Q: What does PBE+D3(BJ) give for As substituting for Se (next to 3 Mo) in SnMoSe4 [P-6m2] (1 in 16)?
A: The a is 3.531 Å, the c is 12.08 Å, the average distance from the dopant site to its 3 nearest neighbors is 2.596 Å and the relative change in volume per atom is -2.035 %.

Task: estimate the rVV10 result for Ge4NF4Cl [Cm].
Answer: a 10.16 Å, b-axis lattice constant 8.058 Å, c 4.934 Å, theoretical density 3.422 g/cm3, average nearest-neighbor distance 1.997 Å and lattice angle β of the conventional cell 91.43 degrees